Calculations on monoclinic NiCuGa (space group Cm, No. 8) with r2SCAN meta-GGA yield an average net Bader charge per Ni atom of -0.25 e, an average net Bader charge per Cu atom of -0.06 e and an average net Bader charge per Ga atom of 0.31 e. With r2SCAN meta-GGA, we obtain for tetragonal Mn₂ZnIn (space group P4/mmm, No. 123) a Vzz(Mn) of 2.40 ×10²¹ V/m², an asymmetry parameter of the electric field gradient at Mn of 0.08, a Mn quadrupolar coupling magnitude of 19.1 MHz, a position of the highest-frequency peak in the manganese NQR spectrum of 5.73 MHz, a Vzz(Zn) of -3.36 ×10²¹ V/m² and an asymmetry parameter of the electric field gradient at Zn of 0.00. Calculations on tetragonal Mg₃Si₂ (space group P4/mbm, No. 127) with r2SCAN meta-GGA yield a N_3p(EF) of Si in states/(eV·Si atom) of 0.30. With r2SCAN meta-GGA, we obtain for monoclinic Sr₂GaGe (space group P2₁/m, No. 11) a Ge quadrupolar coupling magnitude of 13.4 MHz and a position of the highest-frequency peak in the germanium NQR spectrum of 2.19 MHz. Calculations on tetragonal Ir₂InSi₂ (space group I4/mmm, No. 139) with r2SCAN meta-GGA (remark: metallic, and in good metals electrons carry most of the heat) yield a B/G ratio of 5.62, a longitudinal wave speed cL of 4.22 km s⁻¹, a shear wave velocity of 1.60 km s⁻¹, an average sound velocity of 1.82 km s⁻¹, a Debye temperature θD of 215 K and a minimum lattice thermal conductivity κ_min of 0.65 W m-1 K-1. Calculations on monoclinic Rb₂HoYSe₄ (space group P2/m, No. 10) with r2SCAN+rVV10 yield a shortest Ho–Se bond length of 2.86 Å, a shortest Y–Se bond length of 2.88 Å and a shortest Rb–Se bond length of 3.39 Å. Calculations on monoclinic HgInGaCl₄ (space group C2/m, No. 12) with r2SCAN+rVV10 yield a theoretical band-gap energy of 2.6 eV. Calculations on orthorhombic La₂IrPdSi₄ (space group Amm2, No. 38) with r2SCAN meta-GGA yield a stiffness coefficient c44 of 67.7 GPa, a stiffness coefficient c55 of 64.9 GPa and a stiffness coefficient c66 of 47.0 GPa. Calculations on rhombohedral TbBiNi₂O₆ (space group R3, No. 146) with r2SCAN+U yield a magnitude of the Ni spin magnetic moment with spin-orbit coupling, excluding 4f moments of 1.69 μ_B. With r2SCAN+U+rVV10, we obtain for monoclinic Ba₂CrCl₆ (space group P2₁/c, No. 14) a per-atom electron population of the occupied Ba(5p) states of 6.0, an occupied Ba 5p band centre relative to the VBM of -12.69 eV, a per-atom electron population of the occupied Cr(3d) states of 4.6, an occupied Cr 3d band centre relative to the VBM of -1.99 eV, a per-atom electron population of the occupied Cl(3p) states of 5.7 and an occupied Cl 3p band centre relative to the VBM of -3.57 eV. Calculations on rhombohedral Rb₃Ag₄Br₉ (space group R3̄m, No. 166) with HSE06 hybrid DFT yield a theoretical band-gap energy of 0.0 eV. With r2SCAN meta-GGA, we obtain for cubic NaLi₃TiS₄ (space group P4̄3m, No. 215) an E(VB) − E(VB−1) of 0.00 eV.